According to HISS, V_C near the interface of SiO<sub>2</sub> on the 4H polytype of SiC, (1-100) face (0.2 Å from interface 1 inside the 4H-SiC, coordinated by 1 O and 3 Si) (remark: one site in one model; the defect moves or rebonds away from this site; its rebonding leaves an atom further out short of a bond; the same calculation in HSE06 missed its lab check) has a +1/0 trap level above the valence band edge of 4H-SiC of 1.93 eV.